Simulation summary

When Fe2IrPd [P4/mmm] is calculated with RPBE, the largest spin moment on one atom is 2.863 μB.